Computed values

monoclinic Ga2O3, Si(Ga)-Li(Ga) complex, charge 0, spin 1/2, on the Ga site with 4 O at a mean 1.84 Å and the Ga site with 4 O at a mean 1.84 Å, about C1 symmetry, nucleus: Ga with 4 O at 1.83 to 1.86 Å, 3.3 Å from the atom with the most spin; PBEsol on HSE06 geometries (remark: the isotropic part lacks core polarization); isotropic hyperfine parameter a(⁶⁹Ga) -19.0 MHz; axial hyperfine coupling constant b of ⁶⁹Ga (with A∥ = a + 2b) 0.65 MHz
GaN, W(Ga), charge +1, spin 1, about C3v symmetry, nucleus: Ga with 4 N at 1.93 to 1.99 Å, 3.16 Å from the atom with the most spin, mean of 3 alike; HSE06 (remark: the isotropic part lacks core polarization); isotropic hyperfine parameter a(⁶⁹Ga) 64.3 MHz; axial hyperfine coupling constant b of ⁶⁹Ga (with A∥ = a + 2b) 2.77 MHz
GaAs, Si(As)-O(As) complex, charge -1, spin 1/2, about C1 symmetry, nucleus: Ga with 4 As at 2.45 to 2.46 Å, 4.05 Å from the atom with the most spin, the higher in isotropic coupling's size of 2 such; HSE06 (remark: this charge is never the stable one; the isotropic part lacks core polarization); isotropic hyperfine parameter a(⁶⁹Ga) 144 MHz; axial hyperfine coupling constant b of ⁶⁹Ga (with A∥ = a + 2b) 5.95 MHz
zinc-blende GaP [F-43m], Zn on Ga's site next to interstitial H, charge -1, spin 1/2, about Cs symmetry, nucleus: Ga with 4 P at 2.34 to 2.37 Å and 1 H at 2.54 Å, 3.85 Å from the atom with the most spin, mean of 2 alike; HSE06 (remark: this charge is never the stable one; the isotropic part lacks core polarization); isotropic hyperfine parameter a(⁶⁹Ga) 195 MHz; axial hyperfine coupling constant b of ⁶⁹Ga (with A∥ = a + 2b) 3.93 MHz